Simulation summary

Crystal & Symmetry & System & Functional & Result \\
\hline
La2TiO5 & Pnma & - & a learned potential, on slabs that it relaxed and DFT didn't & area-weighted surface energy of the Wulff shape (MLIP-relaxed slabs, no DFT relaxation) 0.98 J/m²; surface area share of the dominant form in the equilibrium morphology (slabs relaxed by ML potential, not DFT) 56 %; equilibrium morphology flatness from MLFF-optimised slabs without DFT re-optimisation 1.22; equilibrium crystal shape (ECS) elongation from MLFF-relaxed slabs without DFT relaxation 1.26; sphericity of the equilibrium crystal shape from slabs relaxed with a machine-learning potential rather than DFT 0.878 \\
Mn7F16 & R-3 & - & a learned potential, on slabs that it relaxed and DFT didn't & area-weighted surface energy of the Wulff shape (MLIP-relaxed slabs, no DFT relaxation) 0.41 J/m²; surface area share of the dominant form in the equilibrium morphology (slabs relaxed by ML potential, not DFT) 88 %; equilibrium morphology flatness from MLFF-optimised slabs without DFT re-optimisation 1; equilibrium crystal shape (ECS) elongation from MLFF-relaxed slabs without DFT relaxation 1.5; sphericity of the equilibrium crystal shape from slabs relaxed with a machine-learning potential rather than DFT 0.83 \\
Ca$_2$CrNbO$_6$ & P2$_1$/c, No. 14 & - & a learned potential, on slabs that it relaxed and DFT didn't & area-weighted surface energy of the Wulff shape (MLIP-relaxed slabs, no DFT relaxation) 1.63 J/m²; surface area share of the dominant form in the equilibrium morphology (slabs relaxed by ML potential, not DFT) 21 %; equilibrium morphology flatness from MLFF-optimised slabs without DFT re-optimisation 1.02; equilibrium crystal shape (ECS) elongation from MLFF-relaxed slabs without DFT relaxation 1; sphericity of the equilibrium crystal shape from slabs relaxed with a machine-learning potential rather than DFT 0.947 \\
Y$_4$BBr$_5$ & C2/m, No. 12 & - & a learned potential, on slabs that it relaxed and DFT didn't & area-weighted surface energy of the Wulff shape (MLIP-relaxed slabs, no DFT relaxation) 0.34 J/m²; surface area share of the dominant form in the equilibrium morphology (slabs relaxed by ML potential, not DFT) 49 %; equilibrium morphology flatness from MLFF-optimised slabs without DFT re-optimisation 1.379; equilibrium crystal shape (ECS) elongation from MLFF-relaxed slabs without DFT relaxation 2.38; sphericity of the equilibrium crystal shape from slabs relaxed with a machine-learning potential rather than DFT 0.75 \\
NdMnO$_4$ & I4$_1$/amd, No. 141 & - & a learned potential, on slabs that it relaxed and DFT didn't & area-weighted surface energy of the Wulff shape (MLIP-relaxed slabs, no DFT relaxation) 0.77 J/m²; surface area share of the dominant form in the equilibrium morphology (slabs relaxed by ML potential, not DFT) 68 %; equilibrium morphology flatness from MLFF-optimised slabs without DFT re-optimisation 1; equilibrium crystal shape (ECS) elongation from MLFF-relaxed slabs without DFT relaxation 1.92; sphericity of the equilibrium crystal shape from slabs relaxed with a machine-learning potential rather than DFT 0.83 \\
In$_4$AsP$_3$ & Amm2, No. 38 & - & a learned potential, on slabs that it relaxed and DFT didn't & area-weighted surface energy of the Wulff shape (MLIP-relaxed slabs, no DFT relaxation) 0.85 J/m²; surface area share of the dominant form in the equilibrium morphology (slabs relaxed by ML potential, not DFT) 64 %; equilibrium morphology flatness from MLFF-optimised slabs without DFT re-optimisation 1; equilibrium crystal shape (ECS) elongation from MLFF-relaxed slabs without DFT relaxation 1; sphericity of the equilibrium crystal shape from slabs relaxed with a machine-learning potential rather than DFT 0.916 \\
Er$_2$Mo$_2$C$_3$ & C2/m, No. 12 & - & a learned potential, on slabs that it relaxed and DFT didn't & area-weighted surface energy of the Wulff shape (MLIP-relaxed slabs, no DFT relaxation) 2.16 J/m²; surface area share of the dominant form in the equilibrium morphology (slabs relaxed by ML potential, not DFT) 47 %; equilibrium morphology flatness from MLFF-optimised slabs without DFT re-optimisation 1.02; equilibrium crystal shape (ECS) elongation from MLFF-relaxed slabs without DFT relaxation 1.15; sphericity of the equilibrium crystal shape from slabs relaxed with a machine-learning potential rather than DFT 0.90 \\
Hf$_3$Ni$_4$As$_4$ & Pm, No. 6 & - & a learned potential, on slabs that it relaxed and DFT didn't & area-weighted surface energy of the Wulff shape (MLIP-relaxed slabs, no DFT relaxation) 1.72 J/m²; surface area share of the dominant form in the equilibrium morphology (slabs relaxed by ML potential, not DFT) 22 %; equilibrium morphology flatness from MLFF-optimised slabs without DFT re-optimisation 1.162; equilibrium crystal shape (ECS) elongation from MLFF-relaxed slabs without DFT relaxation 1; sphericity of the equilibrium crystal shape from slabs relaxed with a machine-learning potential rather than DFT 0.95 \\
C5N6 & P3221 & - & a learned potential, on slabs that it relaxed and DFT didn't & area-weighted surface energy of the Wulff shape (MLIP-relaxed slabs, no DFT relaxation) 0.13 J/m²; surface area share of the dominant form in the equilibrium morphology (slabs relaxed by ML potential, not DFT) 35 %; equilibrium morphology flatness from MLFF-optimised slabs without DFT re-optimisation 1; equilibrium crystal shape (ECS) elongation from MLFF-relaxed slabs without DFT relaxation 1.27; sphericity of the equilibrium crystal shape from slabs relaxed with a machine-learning potential rather than DFT 0.944 \\
Hg$_4$CdTeS$_4$ & I$\bar{4}$m2, No. 119 & face: (1 1 10) & a learned potential, on slabs that it relaxed and DFT didn't & area-weighted surface energy of the Wulff shape (MLIP-relaxed slabs, no DFT relaxation) 0.341 J/m²; surface area share of the dominant form in the equilibrium morphology (slabs relaxed by ML potential, not DFT) 41 %; equilibrium morphology flatness from MLFF-optimised slabs without DFT re-optimisation 1.47; equilibrium crystal shape (ECS) elongation from MLFF-relaxed slabs without DFT relaxation 1; sphericity of the equilibrium crystal shape from slabs relaxed with a machine-learning potential rather than DFT 0.89; contribution of {1 1 10} faces to the surface area of the equilibrium morphology (slabs optimised with a machine-learning force field, not DFT) 41 % \\
Gd$_3$MgRu$_2$ & P4/mmm, No. 123 & - & a learned potential, on slabs that it relaxed and DFT didn't & area-weighted surface energy of the Wulff shape (MLIP-relaxed slabs, no DFT relaxation) 1.22 J/m²; surface area share of the dominant form in the equilibrium morphology (slabs relaxed by ML potential, not DFT) 34 %; equilibrium morphology flatness from MLFF-optimised slabs without DFT re-optimisation 1.64; equilibrium crystal shape (ECS) elongation from MLFF-relaxed slabs without DFT relaxation 1; sphericity of the equilibrium crystal shape from slabs relaxed with a machine-learning potential rather than DFT 0.91 \\
Zn$_5$Te$_4$Se & I$\bar{4}$, No. 82 & - & a learned potential, on slabs that it relaxed and DFT didn't & area-weighted surface energy of the Wulff shape (MLIP-relaxed slabs, no DFT relaxation) 0.46 J/m²; surface area share of the dominant form in the equilibrium morphology (slabs relaxed by ML potential, not DFT) 66 %; equilibrium morphology flatness from MLFF-optimised slabs without DFT re-optimisation 1; equilibrium crystal shape (ECS) elongation from MLFF-relaxed slabs without DFT relaxation 1; sphericity of the equilibrium crystal shape from slabs relaxed with a machine-learning potential rather than DFT 0.90 \\